{"formula": "strontium peroxide", "sg": "I4/mmm", "xc": "DFT-r2SCAN", "a-axis length [angstrom]": 3.538, "density [g/cm³]": 4.755, "mean nearest-neighbor separation [angstrom]": 1.857, "average nearest-neighbor distance around Sr (CN = 10) [angstrom]": 2.607, "experimental value": "a = 5.03 Å (CaC2 type, larger face-centred tetragonal cell), density 4.78 g/cm³ (tetragonal, 298 K)"}
{"formula": "TaSi2C3", "sg": "P3m1", "xc": "DFT-r2SCAN", "a-axis length [angstrom]": 3.164, "lattice parameter c [angstrom]": 8.050, "density [g/cm³]": 6.500, "mean nearest-neighbor separation [angstrom]": 1.931, "smallest first-neighbour distance of carbon [angstrom]": 1.905, "largest C–ligand distance in the first coordination shell [angstrom]": 2.163}
{"formula": "In2Ir2Sr", "sg": "I4/mmm", "xc": "DFT-PBEsol", "a-axis length [angstrom]": 4.474, "lattice parameter c [angstrom]": 11.02, "density [g/cm³]": 10.57, "mean nearest-neighbor separation [angstrom]": 2.731}
{"formula": "ScSbO4", "sg": "Cmmm", "xc": "DFT-r2SCAN", "a-axis length [angstrom]": 6.612, "length of lattice vector b [angstrom]": 6.887, "lattice parameter c [angstrom]": 3.138, "density [g/cm³]": 5.362, "mean nearest-neighbor separation [angstrom]": 1.996, "smallest first-neighbour distance of oxygen [angstrom]": 1.948}
{"formula": "GaCo3Sc2", "sg": "R-3m", "case": "under an applied pressure of 2.5 GPa", "xc": "DFT-r2SCAN", "a-axis length [angstrom]": 4.978, "lattice parameter c [angstrom]": 11.44, "density [g/cm³]": 6.827, "mean nearest-neighbor separation [angstrom]": 2.520, "smallest first-neighbour distance of gallium [angstrom]": 2.388, "largest Ga–ligand distance in the first coordination shell [angstrom]": 2.388}
{"formula": "Ag2BaGeSSe3", "sg": "P1", "case": "uniaxial strain ε = +2% along [100]", "xc": "DFT-HSE06", "a-axis length [angstrom]": 6.626, "length of lattice vector b [angstrom]": 6.514, "lattice parameter c [angstrom]": 6.566, "density [g/cm³]": 5.383, "mean nearest-neighbor separation [angstrom]": 2.502, "smallest first-neighbour distance of sulfur [angstrom]": 2.229}
{"formula": "GaIn3SeS3", "sg": "Pm", "case": "-3% (001) biaxial strain", "xc": "DFT-HSE06", "a-axis length [angstrom]": 4.924, "length of lattice vector b [angstrom]": 3.796, "lattice parameter c [angstrom]": 10.45, "density [g/cm³]": 5.009, "mean nearest-neighbor separation [angstrom]": 2.471, "smallest first-neighbour distance of gallium [angstrom]": 2.334}
{"formula": "TeS2", "sg": "C2", "xc": "HSE06+D3", "a-axis length [angstrom]": 8.439, "length of lattice vector b [angstrom]": 4.372, "lattice parameter c [angstrom]": 4.813, "density [g/cm³]": 3.586, "mean nearest-neighbor separation [angstrom]": 2.176, "β (conventional cell) [°]": 90.35}